Q: What does PET-MAD-S 1.6+D3(BJ) (machine-learned potential) give for triclinic Br5N2P (No. 1) (remark: without LO-TO splitting)?
A: The maximum zone-center phonon frequency (no LO-TO splitting) is 2427 1/cm.

Task: estimate the rSCAN result for hexagonal AgGaSc (No. 187) (+1.5% uniaxial strain along [1-100]).
Answer: atomic volume 18.5 Å^3/atom